DFT results

According to RPBE, interstitial sulfur in Ni (Fm-3m, no. 225) (ferromagnetic, most stable site, S next to 6 Ni) has a QTAIM atomic charge q(S) of -0.57 e, a S Bader volume of 11.7 Å³, a magnetic moment on the S atom of 0.01 μ_B and a change in total magnetic moment relative to the perfect crystal of -3.3 μ_B.

According to r2SCAN, Ga on Ge's site next to S on Ge's site in diamond-cubic Ge (Fd-3m) (at the measured lattice, charge +1, atom: S with 3 Ge at 2.48 to 2.49 Å and 1 Ga at 2.60 Å, part of the defect) has a S Bader charge q (ground state) of -0.80 e.